{"formula": "AgSbSe2", "sg": "P3m1, no. 156", "case": "at a pressure of 2 GPa", "xc": "DFT-PBEsol", "lattice constant a [Å]": 4.628, "lattice constant c [Å]": 5.945, "density [g/cm³]": 5.837, "mean distance to the nearest neighbour [Å]": 2.585, "shortest distance from Ag to its first shell of neighbours [Å]": 2.624, "longest distance from Ag to its first shell of neighbours [Å]": 2.699, "measured": "AgSbSe2 (halite, Fm-3m) at ambient pressure: density 6.6 g/cm³"}
{"formula": "CoGe3", "sg": "P42/mnm", "xc": "DFT-PBE", "volume [Å³/atom]": 17}
{"formula": "W2MoO9 (tungsten molybdenum oxide)", "sg": "Cmmm, no. 65", "case": "+2.4% [010] uniaxial strain", "xc": "DFT-PBEsol", "energy relative to the unstrained cell [meV/atom]": 8.921, "uniaxial stress, positive in tension [GPa]": 8.182}
{"formula": "Ge2SbGaTe5", "sg": "P3m1", "case": "-1.2% biaxial strain in the (0001) plane", "xc": "DFT-r2SCAN", "remark": "doubtful: the k-mesh, or the interpolation on it, may be too coarse", "density of states within about 0.2 eV of the Fermi level [states/eV per atom]": 0.286}